Within r2SCAN, the bound I–vacancy pair, with the vacancy on the Al site, in Ni2Al3 (space group P-3m1, no. 164) (lowest-energy Al site, I coordinated by 5 Ni and 6 Al, vacancy formation energy included, I from HI releasing H2, Al referenced to the pure element) (remark: not checked against measurements) is found to have a solution energy without ZPE correction of 3.52 eV and a heat of solution with zero-point correction of 3.54 eV.
Within RPBE on r2SCAN geometries, Ni on Mo's site in MoP (space group P-6m2) (remark: not checked against measurements) is found to have a Ni impurity formation energy, referenced to bulk Ni and bulk Mo of 1.47 eV.
The bound Cl–vacancy pair, with the vacancy on the N site, in Ti2AlN (space group P63/mmc, no. 194) (vacancy creation plus Cl insertion beside 6 Ti, HCl dissociating to supply Cl and give off H2, removed N at the pure element's chemical potential) was studied in r2SCAN (remark: not checked against measurements), where its solution energy without ZPE correction equals 5.45 eV and its heat of solution with zero-point correction equals 5.47 eV.
Pd on Si's site in RhSi (space group Pnma) (rich limits set by the pure elements or spontaneous vacancies, ignoring other compounds) was studied in optB86b-vdW on r2SCAN geometries (remark: not checked against measurements), where its Pd impurity formation energy in the Rh-rich limit, referenced to bulk Pd equals 1.31 eV and its Pd impurity formation energy in the Si-rich limit, referenced to bulk Pd equals 2.88 eV.
Within r2SCAN, interstitial Ir in amorphous Si2N2O (q = -1 e, Fermi level in mid-gap, arithmetic mean over the global-minimum sites of the cells) (remark: not checked against measurements; a learned potential made the glass; the guest binds to a flaw of the glass in some cells) is found to have an E_sol (ref. bulk Ir) of 2.03 eV and a solution energy relative to an isolated Ir atom of -5.08 eV.
Within DD-PBE0 on r2SCAN geometries, interstitial Ni in amorphous Hf2Si2O5N2 (q = -1 e, Fermi level in mid-gap, arithmetic mean over the global-minimum sites of the cells) (remark: not checked against measurements; a learned potential made the glass) is found to have a solution energy relative to an isolated Ni atom of -0.83 eV.
Within RPBE on r2SCAN geometries, a Sn substitutional on W in WC (tungsten carbide) (space group P-6m2, no. 187) (chemical-potential range limited by precipitation of the pure elements or by vacancies forming spontaneously, without other compounds as competing phases) (remark: not checked against measurements) is found to have a Sn impurity formation energy in the W-rich limit, referenced to bulk Sn of 5.81 eV and a Sn impurity formation energy in the C-rich limit, referenced to bulk Sn of 5.40 eV.
an extra Ir atom in amorphous La2Si2O7 (charge 0, mean over cells' lowest sites) was studied in HSE06 on r2SCAN geometries (remark: not checked against measurements; a learned potential made the glass), where its solution energy relative to an isolated Ir atom equals -3.18 eV.
The bound S–vacancy pair, with the vacancy on the Si site, in ZrSi2 (zirconium disilicide) (space group Cmcm, no. 63) (lowest-energy Si site, S coordinated by 8 Si and 4 Zr, vacancy formation energy included, S from H2S with H2 released, Si referenced to the pure element) was studied in RPBE on rescaled r2SCAN geometries (remark: not checked against measurements), where its solution energy without ZPE correction equals 0.93 eV and its impurity solution energy after r2SCAN zero-point correction equals 0.83 eV.
One triplet O2 molecule in Sc2O3 (amorphous) (deepest energy well in a single cell, centered 1.01 Å from the closest atom of the undisturbed matrix, with a closest contact of 2.21 Å between O and Sc) was studied in PBE0-D3(BJ) on r2SCAN+rVV10 geometries (remark: not checked against measurements; a learned potential made the glass; bonds of the glass change; the search can miss sites where the gas takes an electron or reacts; the gas is partly an ion, which semilocal DFT favours; some of the gas's spin passes to the glass), where its solution energy E_sol (gas-phase reference, negative = bound) equals 1.90 eV.
Within r2SCAN, interstitial Hf in amorphous Ti42Si8N50 (atom relaxed after insertion at the largest voids, unweighted mean over sites) (remark: not checked against measurements; a learned potential made the glass; the glass settled further at some sites) is found to have an E_sol (ref. bulk Hf) of -1.42 eV.
A Fe substitutional on Ta in TaN (tantalum mononitride) (space group P-6m2, no. 187) was studied in PBEsol on r2SCAN geometries (remark: not checked against measurements), where its Fe impurity formation energy, referenced to bulk Fe and bulk Ta equals 2.76 eV.